a-In–Ga–Zn–O with cation ratio In:Ga:Zn = 5:1:3, O atom (bonded to 2 In and 1 Zn; 3.88 Å from the defect) at interstitial H (charge -1; as a hydroxyl; nearest metals In at 2.5 Å, In at 2.5 Å, Zn at 2.5 Å, In at 2.6 Å and In at 2.7 Å) | DFT (r2SCAN) (remark: such values missed their lab check; a learned potential made the glass; it may ionize in a larger cell; metals trap two of the electrons, and in HSE06 such forms are almost never as stable as charge +1; includes a lasting rearrangement of the glass) | ¹⁷O C_Q: 4.63 MHz | quadrupolar asymmetry parameter η_Q: 0.46
a free-standing (100) film of 3 cation layers cut from tetragonal (P42/nmc) HfO2, indexed on a 3.6 × 3.6 × 5.2 Å cell, bare | HSE06 on r2SCAN+rVV10 geometries (remark: not checked against measurements; the film left that phase as it relaxed, and what it became depends on the search) | absolute vacuum-level difference between the two surfaces: 0.54 eV
amorphous In-Ga-O with In:Ga = 2:1, O atom (neighbours In at 2.12 Å (which has 6 O), In at 2.15 Å (3 O), In at 2.19 Å (6 O); 3.67 Å from the defect) at an O vacancy (charge 0; the missing O was bonded to 4 In; nearest metals In at 1.8 Å, In at 2.1 Å, In at 2.3 Å, In at 2.7 Å and Ga at 3.7 Å) | r2SCAN ΔSCF (remark: not checked against measurements; a learned potential made the glass) | O 1s XPS binding energy shift vs. the mean over O atoms in the defect-free film: -0.38 eV
a-In–Ga–Zn–O with cation ratio In:Ga:Zn = 1:2:1, O atom (neighbours Ga at 1.85 Å (which has 4 O), In at 2.01 Å (5 O), In at 2.09 Å (5 O)), quenched structure 5, no defects | DFT (r2SCAN) (remark: not checked against measurements; a learned potential made the glass) | initial-state O 1s binding energy relative to the average for oxygen in the defect-free film: -0.61 eV
bare W(110), I atom (bonded to C, and to 2 W of the surface) of intact adsorbed EtI, coverage 0.88 per nm² | r2SCAN+rVV10 (remark: at best metastable, as a reacted form is lower) | d(I–C): 2.26 Å | bond length between adsorbate I and surface W: 2.81 Å | height above the topmost non-hydrogen atom of the adsorbate-free surface: 2.5 Å
bare TiN(100), C atom (in C4H10N; bonded to 2 H, N and C; one of 2 alike) of the adsorbed product of the step SiH2(NEt2)2 → SiH2(NEt2)* + NEt2*, coverage 0.86 per nm² | RPBE ΔSCF on r2SCAN+rVV10 geometries (remark: its lab check passed, but had no case like this; the program warned about the relaxation's electronic state; the product may have lower forms; the hole is probably overscreened in this small cell) | C 1s core-level binding energy (CLBE, Fermi-level reference, aligned to one measured peak): 286.24 eV
H-terminated Si(110) (one H per surface Si atom), reaction Si-H* + InMe3 → Si-InMe2* + CH4 (ligand exchange on a hydrogen-ended surface), 1.25 nm² supercell | transition-state theory on HSE06-D3(BJ)//r2SCAN+rVV10 with a CCSD(T) cluster correction (remark: not checked against measurements) | log10(k_f/s⁻¹) at 300 °C starting from the adsorbed pre-reaction complex: -0.8 | log10(k_f/s⁻¹) at 400 °C starting from the adsorbed pre-reaction complex: 1.2
NF3 adsorbed on hydroxylated bixbyite In2O3(111), with 3.4 bridging OH per nm², coverage 0.56 per nm², intact | r2SCAN+rVV10 (remark: at best metastable, as a reacted form is lower in r2SCAN+rVV10) | net atoms-in-molecules (Bader) charge on the adsorbate: -0.02 e | vacuum level shift upon adsorption: -0.04 eV
bare Ir(111), ordered monolayer of the carboxylic acid C11H5F17O2 (R-COOH → RCOO* + ½ H2, R = 1H,1H,2H,2H-perfluorodecyl), 2.62 molecules per nm², 1 per cell | BEEF-vdW on rev-vdW-DF2 geometries (remark: not checked against measurements) | substrate work function before coating: 5.72 eV
amorphous In-Ga-Zn oxide (In:Ga:Zn = 1:3:6), O atom (bonded to 4 Zn; 2.71 Å from the defect) at an O vacancy holding one H (charge +1; as H on metal; the missing O was bonded to 1 Ga and 3 Zn; nearest metals Zn at 1.8 Å, Zn at 1.8 Å, Zn at 2.7 Å, Zn at 2.9 Å and Ga at 2.9 Å) | DFT (r2SCAN) (remark: not checked against measurements; a learned potential made the glass; includes a lasting rearrangement of the glass; without the cell's charged background, about 0.2 eV higher per unit of positive charge; with the core hole its sign may differ) | initial-state O 1s binding energy relative to the average for oxygen in the defect-free film: -0.17 eV | O 1s binding energy shift without final-state effects, relative to the same atom in the absence of the defect: 0.01 eV
interstitial hydrogen close to the interface between Al₂SiO₅ and GaN(0001), 2.4 Å into the GaN from interface 2, the N face, (000-1), of GaN against Al2SiO5, bonded to 1 Ga + 1 N at charge +1, bonded to 2 Ga at charge -1 | DFT (r2SCAN) (remark: one site in one model; a metastable level in HSE06; the same calculation in HSE06 missed its lab check) | E_t − E_v (0/-1), GaN: 1.34 eV
bare wurtzite ZnO(10-10), C atom (in C2H5Zn; bonded to 3 H and C) of the adsorbed product of the step ZnEt2 → ZnEt* + Et*, coverage 0.75 per nm² | r2SCAN+rVV10 (remark: the product may have lower forms) | shortest C–H bond: 1.09 Å | length of the longest carbon–hydrogen bond: 1.10 Å | carbon–carbon bond length: 1.53 Å | height above the topmost non-hydrogen atom of the adsorbate-free surface: 2.5 Å
SiH₃Cl* → SiH₃* + Cl* on Si-terminated NbSi₂(101̄2) with 9.1 Cl nm⁻² preadsorbed, surface cell area 1.53 nm² | rev-vdW-DF2 (remark: this method missed its lab check on clean surfaces' barriers; the surface itself rearranges; the layer rearranges into a lower form than its reference; an adsorbed state may be short-lived; the layer has a lower arrangement that the search missed; the barrier may be too high, as the path starts above the reactants' lowest state; counts from the reactant's rearranged layer; the top may be too high, as its layer is in a higher form than the reactant's; the search may have missed a lower arrangement of the layer; may include a further rebuilding of the surface) | forward activation barrier from the adsorbed reactant: 2.46 eV
N₂_i molecule in a-In-Ga-Zn-O at an In:Ga:Zn atomic ratio of 3:1:1, averaged over void-adjacent sites | DD-PBE0 (remark: a learned potential made the glass; not checked against measurements; a lower hop is often missed; one hop doesn't show how mobile it is) | minimum activation energy for a single N₂ diffusion jump in the 0 charge state: 2.27 eV
the reactant complex of the gas-phase protolysis NiCl2 + (CH3)2NNH2 → Ni(CH3N(CH3)NH)Cl + HCl, triplet | ωB97X-D3(BJ) | d(H–Cl) for the bond formed by the reaction: 3.20 Å | Mayer bond order of the new H–Cl bond made by the reaction: 0.00
N substituting for O near the a-Al₂O₃/a-InGaZn₄O₇ interface, layer: amorphous Al₂O₃, distance from interface 1: 2.3 Å, bonded atoms: 4 Al | TASK (remark: one site in one model; includes a wider rearrangement of the stack; not converged with the cell's size; the same calculation in HSE06 missed its lab check) | effective electron correlation energy, U_eff, of the defect in charge state +4: 1.34 eV
free-standing (0001) La₂O₃ slab (hexagonal, P-3m1) comprising 4 cation layers, 3 NH in place of O on every face per 53 Å² cell, 2×2 surface cell, indices w.r.t. the 3.9 × 3.9 × 6.1 Å cell | HSE06 on r2SCAN+rVV10 geometries (remark: not checked against measurements) | surface formation energy (mean of both faces, relative to the crystal and free NH3 and H2O at 0 K): 2.21 J m⁻² | energy relative to the bulk hexagonal (P-3m1) phase and free NH3 and H2O at 0 K: 920.5 meV per cation | energy of reaction of the bare film with NH₃ to release H₂O, per O replaced by NH (exothermic if negative): 1.649 eV
AlH(CH₃)₂* → AlH(CH₃)* + CH₃* on Al/Al₃Ta(110) (Al-terminated substrate, 17.2 added Al/nm²), surface cell area 1.4 nm² | harmonic transition-state theory on rev-vdW-DF2 (remark: this method missed its lab check on clean surfaces' barriers; the surface itself rearranges; the barrier may be too high, as the path starts above the reactants' lowest state) | log10(k_rev/s⁻¹) at 300 °C, per site at unit coverages: 10.4
perfect crystal of hcp Ru, tension normal to (303̄1) at 0 K, lateral lattice fixed, no shear, smallest cell so no slip is possible, tensile stress positive | DFT (PBEsol) | normal stress at 18% elongation: 51.6 GPa | normal stress at 21% elongation: 51.8 GPa | normal stress at 21.75% elongation: 51.6 GPa | normal stress at 22.5% elongation: 51.4 GPa | normal stress at 24% elongation: 50.6 GPa | normal stress at 27% elongation: 48.2 GPa
reactant complex of the gas-phase protolysis SiH3N(CH3)2 + CH3C(O)OH → SiH2(N(CH3)2)(OC(CH3)(O)) + H2, multiplicity: singlet | ωB97X-D3(BJ) | entropy difference ΔS vs. free reactants (298 K, 1 bar): -162.9 J/(mol K) | Σq_Hirshfeld (atoms of reactant 1): 0.10 e
rhombohedral YOF in R-3m, Cr on Y's site | hybrid DFT (HSE06) (remark: less sure for a partly filled d or f shell; the host's gap may be too narrow; this method missed its lab check) | (+1/+2) defect level above the top of the valence band: 1.19 eV | (+1/+2) defect level below the bottom of the conduction band: 5.45 eV | (0/+1) defect level above the top of the valence band: 2.84 eV | (0/+1) defect level below the bottom of the conduction band: 3.79 eV | (-1/0) defect level above the top of the valence band: 3.66 eV | (-1/0) defect level below the bottom of the conduction band: 2.98 eV
HZO (HfZrO₄) in Pc, substitutional Sr impurity at the Hf site adjacent to a substitutional Ti impurity at the Hf site, atomically ordered alloy, global-minimum geometry for each charge state q | DFT (r2SCAN) (remark: the pair may not be bound; the supercell may bias an open shell's anisotropy; not checked against measurements) | strain derivative of the defect formation energy, dE_f/dε, for biaxial tension in the (001) plane, q = -4, E_F at the VBM: -227 meV/% | strain derivative of the defect formation energy under uniaxial tension along [100], charge state -4, Fermi level at the VBM: 4 meV/%
OH⁻-induced splitting of Sc(OH)F(H₂O)-NHSc(OH)₂(H₂O) (ScN model cluster) at its Sc–N bond under aqueous conditions, 3 additional explicit water molecules, 1 M etchant, hydrolysis | PBE0-D3(BJ)/SMD//B3LYP-D4 (remark: this method missed its lab check; the change with temperature is unreliable; the metal has fewer neighbors than in many solids, so may react far more easily than its film; the metal may hold too few waters; ωB97M-V's barriers on metals are below measured ones; forms with a further bridge, which can be much lower, were left out) | log10(k_Eyring/s⁻¹) per bond at 80 °C with 1 mol/L etchant: 5.7
Mn at the Σ3(110) twist GB in bcc Mo, Mo-site substitution, solute areal density 2.37 nm⁻² | r2SCAN + Landauer transport (remark: this method missed its lab check on pure metals' clean boundaries; the functionals differ widely on the added resistance; what a magnetic solute adds depends strongly on the functional; the functionals differ on the solute's moment; may not be converged) | segregation-induced change in GB specific resistance: 0.136 fΩ m² | specific resistance: 0.896 fΩ m² | mean electron reflectivity: 50.9 % | Landauer conductance per unit area: 0.5679 ×10¹⁵ S/m²